Task: estimate the band alignment in DD-RSH-CAM (as a correction to r2SCAN+rVV10) result for the (010) surface plane of Bi(N3)3 in P-1 (against: Si).
Answer: barrier for electrons from silicon by DD-RSH-CAM 0.28 eV, barrier for holes from silicon by DD-RSH-CAM 2.39 eV and limiting barrier from silicon by DD-RSH-CAM 0.28 eV